First-principles data

When tetragonal Nb<sub>4</sub>Mo (I4/m, #87) (+1% biaxial strain in the (001) plane, other dimensions held) is calculated with PET-OMAD-S (machine-learned potential), the lowest zone-center optical phonon frequency (negative if imaginary) is 133.8 cm^-1.